r2SCAN meta-GGA gives a Ga atom (bonded to 4 O; 3.53 Å from the defect) at an O vacancy with two H 4.0 and 5.8 Å away (charge +2; as one H on metal and a hydroxyl; the missing O was bonded to 3 Ga; the metals nearest to the vacant site are Ga at 2.1 Å, Ga at 2.2 Å, Ga at 2.6 Å, Ga at 2.8 Å and Ga at 3.0 Å) in amorphous indium-gallium oxide (1:5 In:Ga) (remark: such values missed their lab check; a learned potential made the glass; includes a lasting rearrangement of the glass; the sign means little, as η is near 1) a C_Q (e²qQ/h) of ⁷¹Ga of 20.1 MHz and an asymmetry η_Q of the quadrupole coupling tensor of 0.97.

r²SCAN with semicore states gives a Ga atom (bonded to 4 O at 1.80 to 1.90 Å) (the lower in coupling of 2 such) in amorphous gallium-zinc oxide (2:1 Ga:Zn) (undefected host, quenched structure no. 5) (remark: such values missed their lab check; a learned potential made the glass) a C_Q (e²qQ/h) of ⁷¹Ga of 21.6 MHz.

r2SCAN meta-GGA predicts that a Ga atom (bonded to 5 O; 2.88 Å from the defect) at interstitial H (charge -1; as a hydroxyl; nearest metals Ga at 2.5 Å, Ga at 2.5 Å, Ga at 2.7 Å, Ga at 2.9 Å and Ga at 3.1 Å) in a-Ga2O3 (remark: such values missed their lab check; a learned potential made the glass; metals trap two of the electrons) has a C_Q (e²qQ/h) of ⁷¹Ga of -21.3 MHz and an asymmetry η_Q of the quadrupole coupling tensor of 0.50.